Calculated properties

## a-InGaZnO4 at a low density of 5.24 g/cm³, O atom (bonded to 1 In and 2 Ga; 3.52 Å from the defect) at an O vacancy holding two H (charge 0; as two H on metals; the missing O was bonded to 2 Ga and 1 Zn; nearest metals Ga at 1.7 Å, Ga at 1.9 Å, Zn at 3.4 Å, In at 3.9 Å and Ga at 4.1 Å)
r²SCAN results
remark: not checked against measurements; a learned potential made the glass; with the core hole its sign may differ
O 1s binding energy shift in the initial-state approximation, relative to the O mean in the pristine film: 0.31 eV
defect-induced initial-state shift in the O 1s binding energy of the same atom: 0.15 eV

## amorphous In-Ga-Zn oxide (In:Ga:Zn = 5:1:6), O atom (bonded to 1 In and 3 Zn; 2.90 Å from the defect) at an O vacancy holding one H (charge -1; as H on metal; the missing O was bonded to 1 In and 3 Zn; nearest metals Zn at 1.6 Å, Zn at 1.8 Å, In at 2.0 Å, Zn at 2.2 Å and Zn at 3.1 Å)
r²SCAN results
remark: not checked against measurements; a learned potential made the glass; it may ionize in a larger cell; metals trap two of the electrons, and in HSE06 such forms are almost never as stable as charge +1; without the cell's charged background, about 0.2 eV higher per unit of positive charge; with the core hole its sign may differ
O 1s binding energy shift in the initial-state approximation, relative to the O mean in the pristine film: -0.48 eV
defect-induced initial-state shift in the O 1s binding energy of the same atom: 0.19 eV

## amorphous In-Ga-Zn-O (In:Ga:Zn = 4:2:3), O atom (bonded to 4 Zn; 3.80 Å from the defect) at interstitial H (charge +1; as a hydroxyl; nearest metals Zn at 2.4 Å, Zn at 2.5 Å, Zn at 2.6 Å, In at 2.8 Å and In at 3.6 Å)
r²SCAN results
remark: not checked against measurements; a learned potential made the glass; includes a lasting rearrangement of the glass; without the cell's charged background, about 0.2 eV higher per unit of positive charge; with the core hole its sign may differ
O 1s binding energy shift in the initial-state approximation, relative to the O mean in the pristine film: 0.10 eV
defect-induced initial-state shift in the O 1s binding energy of the same atom: -0.09 eV

## amorphous In-Ga-Zn-O (In:Ga:Zn = 3:1:2), O atom (neighbours Ga at 1.85 Å (which has 4 O), Zn at 1.94 Å (4 O), In at 2.06 Å (5 O)), quenched sample no. 3, free of defects
r²SCAN results
remark: not checked against measurements; a learned potential made the glass
O 1s binding energy shift in the initial-state approximation, relative to the O mean in the pristine film: 0.23 eV

## non-crystalline In-Ga oxide of metal composition In:Ga = 3:1, O atom (bonded to 2 In and 1 Ga; 3.30 Å from the defect) at an O vacancy (charge +2; the missing O was bonded to 2 In and 1 Ga; nearest metals In at 2.5 Å, In at 2.6 Å, Ga at 2.9 Å, Ga at 3.1 Å and In at 3.5 Å)
r²SCAN results
remark: not checked against measurements; a learned potential made the glass; without the cell's charged background, about 0.2 eV higher per unit of positive charge; with the core hole its sign may differ
O 1s binding energy shift in the initial-state approximation, relative to the O mean in the pristine film: 0.10 eV
defect-induced initial-state shift in the O 1s binding energy of the same atom: 0.16 eV

## non-crystalline In-Ga oxide of metal composition In:Ga = 1:1, O atom (bonded to 4 In; 3.26 Å from the defect) at interstitial H (charge +1; as a hydroxyl; nearest metals Ga at 2.4 Å, In at 2.7 Å, Ga at 2.8 Å, In at 2.9 Å and In at 3.1 Å)
r²SCAN results
remark: not checked against measurements; a learned potential made the glass; includes a lasting rearrangement of the glass; without the cell's charged background, about 0.2 eV higher per unit of positive charge; with the core hole its sign may differ
O 1s binding energy shift in the initial-state approximation, relative to the O mean in the pristine film: 0.20 eV
defect-induced initial-state shift in the O 1s binding energy of the same atom: -0.01 eV

## amorphous In-Ga-Zn-O (In:Ga:Zn = 1:3:6), O atom (bonded to 1 Ga and 2 Zn; 2.60 Å from the defect) at interstitial H (charge -1; as H on metal; nearest metals Ga at 1.6 Å, Zn at 1.9 Å, Zn at 2.6 Å, Ga at 2.7 Å and Ga at 3.1 Å)
r²SCAN results
remark: not checked against measurements; a learned potential made the glass; usually not the lowest form at this charge; without the cell's charged background, about 0.2 eV higher per unit of positive charge; with the core hole its sign may differ
O 1s binding energy shift in the initial-state approximation, relative to the O mean in the pristine film: -0.16 eV
defect-induced initial-state shift in the O 1s binding energy of the same atom: -0.08 eV

## amorphous In-Zn oxide (In:Zn = 1:1), O atom (bonded to 2 In and 2 Zn; to 3 In and 1 Zn without the defect; 2.39 Å from the defect) at an O vacancy (charge 0; the missing O was bonded to 1 In and 3 Zn; nearest metals Zn at 1.5 Å, Zn at 1.7 Å, Zn at 1.7 Å, Zn at 2.7 Å and In at 3.0 Å)
r²SCAN results
remark: not checked against measurements; a learned potential made the glass; it may ionize in a larger cell; includes a lasting rearrangement of the glass; with the core hole its sign may differ
O 1s binding energy shift in the initial-state approximation, relative to the O mean in the pristine film: -0.38 eV
defect-induced initial-state shift in the O 1s binding energy of the same atom: -0.08 eV